Calculated properties

According to RPBE//r2SCAN+rVV10, the reaction Br(g) → Br(surface) on initially unpassivated palladium (111) surface with bromine adsorbed to an areal density of 11.4 atoms/nm² (simulation cell with a 0.79 nm² cross-section parallel to the surface) (remark: r2SCAN+rVV10 missed its lab check; a rebuilt layer, which a real surface needn't reach; its electronic state is in doubt; r2SCAN+rVV10's magnetism here may be an artefact) has a mean differential reaction energy over the range from zero to this coverage of -1.75 eV.